Calculated properties

## tetragonal La2ScGe2(100) slab (P4/mbm), 11.2 Å thick film
r2SCAN results
electronic DOS in a window of about ±0.2 eV centered on the Fermi energy: 0.842 states/eV per atom

## tetragonal Hf4Ir3Cu (I4/mmm), Zr-for-Hf substitution (ZrHf), 25% Zr doping
optB88-vdW results
electronic DOS in a window of about ±0.4 eV centered on the Fermi energy: 0.607 states/eV per atom